Calculated properties

| crystal | space group | case | method | result |
|---|---|---|---|---|
| C₄Sc₅Zr | C2/m | - | r2SCAN | rigidity modulus 86 GPa; Young's modulus (Y) 207 GPa |
| N₄OSiThY₂ | Fmm2 | - | r2SCAN | cell volume per atom 12.6 Å3/atom |
| Ti15IrO32 | C2 | - | r²SCAN+U | density ρ 4.27 g/cm3; E_compound − E_competing phases 37 meV/atom |
| AcCu₃ | Pnma | (011) slab | r²SCAN+rVV10 | work function φ 2.48 eV |